At the DFT (r2SCAN) level, NbNi₉In₂ in P4/mmm, no. 123 shows an enthalpy of formation of -0.15 eV per atom. At the DFT (r2SCAN) level, Pt₂O₂F₃ in C2/c, no. 15 shows an enthalpy of formation of -1.02 eV per atom. According to DFT (r2SCAN), SrPd₄Au₂ in I4/mmm, no. 139 has an enthalpy of formation of -0.37 eV per atom. According to r2SCAN+U+rVV10, CsCeCo₂Br₈ in R-3, no. 148 has an enthalpy of formation of -1.37 eV per atom. According to DFT (r2SCAN), K₂MgZrMo₄O₁₆ in C2/m, no. 12 has an enthalpy of formation of -2.47 eV per atom. At the DFT (r2SCAN) level, LaNiIr in Imma, no. 74 shows an enthalpy of formation of -0.57 eV per atom. According to DFT (r2SCAN), BaPt₂In₉ in P6/mmm, no. 191 has an enthalpy of formation of -0.42 eV per atom. At the DFT (r2SCAN) level, TlHP₂O₇ in P2₁/c, no. 14 shows an enthalpy of formation of -1.83 eV per atom. At the r2SCAN+rVV10 level, C₆H₄Cu₂N₂S₂ in Ama2, no. 40 shows an enthalpy of formation of 0.04 eV per atom. At the DFT (r2SCAN) level, Zr3InN in R-3c shows an enthalpy of formation of -0.97 eV per atom. At the DFT (r2SCAN) level, RbTl₂CdF₅ in Immm, no. 71 shows an enthalpy of formation of -2.29 eV per atom. According to DFT (r2SCAN), ordered Hf₁.₅Zr₀.₅N in C2/m, no. 12 has an enthalpy of formation of -1.36 eV per atom.